Computed values

Calculations on the reaction Si-H* + Si3H8 → Si-SiH2(SiH3)* + SiH4 (ligand exchange on a hydrogen-ended surface) on H:Si(100)-2×1 with both atoms of every dimer singly terminated (computational cell spanning 1.18 nm^2) with transition-state theory on r2SCAN+rVV10 (remark: not checked against measurements) yield a log10(k/s⁻¹) from the adsorbed state at 300 °C of -7.4 and a log10(k/s⁻¹) from the adsorbed state at 400 °C of -4.6.

With transition-state theory on r2SCAN+rVV10, we obtain for the reaction O-SiHCl2* + OH → O-SiCl2* + H2O (hydrogen abstraction by a radical; following O-H* + SiHCl3 → O-SiHCl2* + HCl; the grafted Si is bonded to one O of the surface) on α-cristobalite SiO2(101) with 4.9 single silanols per nm² (1.63 nm² cell) (remark: not checked against measurements; a higher saddle may lie on the way; depends by tenths of an eV on whether the radical is hydrogen-bonded; depends on whether the radical takes a hydrogen bond; the saddle covers only a later part of the step) a common logarithm of the rate constant in s⁻¹ for passing over the barrier from the start of the reaction path at 100 °C of -4.2, a common logarithm of the rate constant in s⁻¹ for passing over the barrier from the start of the reaction path at 200 °C of -0.8, a common logarithm of the rate constant in s⁻¹ for passing over the barrier from the start of the reaction path at 300 °C of 1.4 and a common logarithm of the rate constant in s⁻¹ for passing over the barrier from the start of the reaction path at 400 °C of 2.9.

With transition-state theory on r2SCAN+rVV10, we obtain for the etch step (*Ge)2(*GeH)Ge(OH) + H2O(g) + NH3(g) → (*Ge)(*GeH)Ge(OH)2 + *GeH + NH3(g) (H2O breaking the Ge-Ge back bond, with NH3 as the proton's relay) on (100) germanium with a 2×1 dimer reconstruction and every dimer atom singly H-terminated (lateral cell size: 1.28 nm²) (remark: this method missed its lab check on barriers; a barrierless path may exist) a log10(k/s⁻¹) for barrier crossing from the adsorbed state at 25 °C of -16.6, a log10(k/s⁻¹) for barrier crossing from the adsorbed state at 250 °C of -4.8 and a log10(k/s⁻¹) for barrier crossing from the adsorbed state at 600 °C of 1.5.

Calculations on the reaction (O)2Al(OiPr)* + H2O → (O)2Al(OH)* + iPrOH (co-reactant's ligand exchange; following O-H* + AlMe2(OiPr) → O-AlMe(OiPr)* + CH4 and then O-H* + O-AlMe(OiPr)* → (O)2Al(OiPr)* + CH4; the grafted Al is bonded to two O and one OH of the surface) on OH-terminated α-Al2O3(0001) with a bridging-OH coverage of 15.3 per nm² (1.37 nm² simulation cell) with transition-state theory on ωB97M-V//r2SCAN+rVV10 (remark: r2SCAN+rVV10 missed its lab check on barriers; the products lie above the transition state) yield a log10(k/s⁻¹) from the adsorbed state at 300 °C of 5.6 and a log10(k/s⁻¹) from the adsorbed state at 400 °C of 6.6.

With transition-state theory on r2SCAN+rVV10, we obtain for the etch step *GaCl2 + Cl2(g) → *GaCl2-Cl + Cl (on 1 As), where Cl is shared with Ga (Cl2 splitting its Cl-Cl bond; once the site has reacted with 2 Cl2) on clean GaAs(110) surface (lateral cell size: 1.35 nm²) (remark: not checked against measurements; a barrierless path may exist; a higher saddle may lie on the way; a lower path may exist; the molecule first splits at other atoms; the saddle covers only a later part of the step) a common logarithm of the barrier-crossing rate coefficient in s⁻¹ from the beginning of the reaction path at 25 °C of 7.8, a common logarithm of the barrier-crossing rate coefficient in s⁻¹ from the beginning of the reaction path at 250 °C of 9.9 and a common logarithm of the barrier-crossing rate coefficient in s⁻¹ from the beginning of the reaction path at 600 °C of 11.0.

Calculations on the reaction N-H* + Cu(dmap)2 → N-Cu(dmap)* + Hdmap (first ligand exchange; dmap = 1-dimethylamino-2-propoxo) on (0001) surface of β-Si3N4 covered by 6.0 NH2 and 6.0 NH per nm² (1.50 nm² simulation cell) with transition-state theory on rev-vdW-DF2//r2SCAN+rVV10 (remark: r2SCAN+rVV10 missed its lab check on barriers; the products lie above the transition state) yield a log10(k/s⁻¹) from the adsorbed state at 100 °C of 1.0, a log10(k/s⁻¹) from the adsorbed state at 200 °C of 3.5, a log10(k/s⁻¹) from the adsorbed state at 300 °C of 5.1 and a log10(k/s⁻¹) from the adsorbed state at 400 °C of 6.2.

With transition-state theory on ωB97M-V//r2SCAN+rVV10, we obtain for the reaction OH* + H2O2 → OOH* + H2O (surface group's replacement) on hydroxylated hexagonal La2O3(0001), with 10.0 OH per nm² (1.20 nm² cell) (remark: not checked against measurements; a higher saddle may lie on the way; the barrier may be largely the molecule's release from another site; the product isn't quite the equation's; the products lie above the transition state) a log10(k/s⁻¹) from the adsorbed state at 100 °C of 6.5, a log10(k/s⁻¹) from the adsorbed state at 200 °C of 7.9, a log10(k/s⁻¹) from the adsorbed state at 300 °C of 8.8 and a log10(k/s⁻¹) from the adsorbed state at 400 °C of 9.4.